GGA-PBEsol predicts that Ta2O5 (ditantalum pentoxide) (Cmmm, no. 65) ((001) biaxial strain, ε = +2%) has a longest Ta–neighbour distance in the first coordination sphere of 2.240 Å and an out-of-plane strain ε⊥ for the (001) orientation of -0.213 %.